DFT results

crystal  case  theory  remark  result
Si-C bond cleavage in aqueous solution at the corner SiH-CH₂ site of the otherwise H-capped Si₄(CH₂)₆ cage (model cluster for SiC) by HF₂⁻  3 additional explicit water molecules, 1 M etchant, direct pathway without adduct formation  ωB97M-V/C-PCM//B3LYP-D4  this method missed its lab check; the change with temperature is unreliable  log10 of the per-bond transition state theory rate in s⁻¹ at 80 °C in 1 M etchant -13.6
β-Si3N4(10-10) with 4.5 NH2 and 4.5 NH per nm²  etch step (*N)2Si(OH)2 + H2O(g) → (*N)Si(OH)3 + *NH (H2O breaking the Si-N back bond; once the site has reacted with 1 H2O), 1.32 nm² cell  r²SCAN+rVV10  -  change in surface-normal dipole per cell with products adsorbed vs. the pre-reaction surface (outward positive) -0.15 e Å